P63/mmc Ti(0001) on R-3m Cs2O(0001), fit 2 | r2SCAN+rVV10 with HSE06 band edges (remark: this method failed a lab check: a barrier's change between two metals on one substrate) | φ$_{Bn}$: 1.67 eV | φ$_{Bp}$: 0.602 eV
Zr$_{5}$Si$_{3}$ contact on CdSe (000$\bar{1}$) | r2SCAN with HSE06 band edges (remark: this method failed a lab check: a barrier's change between two contacts on one III–V crystal; this method failed a lab check: a barrier's change between two nitrides or other such compounds on Si or Ge) | φ$_{Bn}$: 0.339 eV | φ$_{Bp}$: 1.08 eV
CaGe$_{2}$ contact on Ge (111) | r2SCAN with HSE06 band edges | φ$_{Bn}$: 0.183 eV | φ$_{Bp}$: 0.469 eV
Pt (111) [Fm$\bar{3}$m]/LiNbO$_{2}$ (0001) [P6$_{3}$/mmc] contact | r2SCAN+rVV10 with HSE06 band edges (remark: this method failed a lab check: a barrier's change between two metals on one substrate) | φ$_{Bn}$: 2.23 eV | φ$_{Bp}$: 0.132 eV
P63/mmc Ti(0001) on R-3c InF3(01-12), fit 2 | r2SCAN+rVV10 with HSE06 band edges (remark: this method failed a lab check: a barrier's change between two metals on one substrate) | φ$_{Bn}$: -0.0115 eV | φ$_{Bp}$: 6.45 eV
Ni$_{3}$Si contact on Si (111) | r2SCAN with HSE06 band edges | φ$_{Bn}$: 0.601 eV | φ$_{Bp}$: 0.518 eV
YNi$_{2}$ (111) [Fd$\bar{3}$m]/La$_{2}$O$_{3}$ (0001) [P$\bar{3}$m1] contact | r2SCAN+rVV10 with HSE06 band edges (remark: this method failed a lab check: a barrier's change between two metals on one substrate) | φ$_{Bn}$: 1.28 eV | φ$_{Bp}$: 3.99 eV
Fm-3m Cu(110) on P42/mnm GeO2(110) | r2SCAN+rVV10 with HSE06 band edges (remark: this method failed a lab check: a barrier's change between two metals on one substrate) | φ$_{Bn}$: 0.611 eV | φ$_{Bp}$: 3.14 eV
In (101) [I4/mmm]/CoAsS (010) [Pca2$_{1}$] contact | r2SCAN+rVV10 with HSE06 band edges (remark: this method failed a lab check: a barrier's change between two metals on one substrate) | φ$_{Bn}$: 0.935 eV | φ$_{Bp}$: 0.849 eV
FePt (001) [P4/mmm]/ZnS (100) [F$\bar{4}$3m] contact, lattice match 2 | r2SCAN+rVV10 with HSE06 band edges (remark: this method failed a lab check: a barrier's change between two metals on one substrate) | φ$_{Bn}$: 1.80 eV | φ$_{Bp}$: 1.60 eV
monolayer MoSe2 on Td-WTe2 | r2SCAN+rVV10 with HSE06 band edges (remark: this method failed a lab check: a barrier's change between two contacts, against spectra) | φ$_{Bn}$: 0.855 eV | φ$_{Bp}$: 0.950 eV
Pt contact on In$_{2}$AsP (001) | r2SCAN with HSE06 band edges (remark: this method failed a lab check: a barrier's change between two contacts on one III–V crystal; this method failed a lab check: a barrier's change between two nitrides or other such compounds on Si or Ge) | φ$_{Bn}$: -0.0146 eV | φ$_{Bp}$: 0.765 eV
Pm-3m LuPd(100) on Fm-3m KF(100) | r2SCAN+rVV10 with HSE06 band edges (remark: this method failed a lab check: a barrier's change between two metals on one substrate) | φ$_{Bn}$: 0.642 eV | φ$_{Bp}$: 7.76 eV
Re(0001) on In2O3(110) (bixbyite structure) | r2SCAN+rVV10 with HSE06 band edges | φ$_{Bn}$: -0.214 eV
Fe (110) on top of β-gallia-type Ga$_{2}$O$_{3}$ (010) | r2SCAN+rVV10 with HSE06 band edges | φ$_{Bn}$: 0.895 eV
NiSi$_{2}$ (110) [Fm$\bar{3}$m]/NaCl (100) [Fm$\bar{3}$m] contact | r2SCAN+rVV10 with HSE06 band edges (remark: this method failed a lab check: a barrier's change between two metals on one substrate) | φ$_{Bn}$: 3.37 eV | φ$_{Bp}$: 3.31 eV